Compound	Space group	System	Functional	Result	lab value
ordered MoS₀.₅Se₁.₅	P3̄m1	-	PBE+D3(BJ)	a 3.244 Å; c lattice constant 25.14 Å; D_calc 6.678 g/cm³; average nearest-neighbor distance 2.486 Å	-
Al₂TiO₅	Cmc2₁	+2% uniaxial strain along [010]	DFT (PBEsol)	a 3.603 Å; cell parameter along the b axis 9.640 Å; c lattice constant 9.517 Å; D_calc 3.653 g/cm³; average nearest-neighbor distance 1.860 Å; smallest first-neighbour distance of titanium 1.832 Å	unstrained Al2TiO5 (phase not stated): density = 3.67 g/cm³ (298 K, orthorhombic)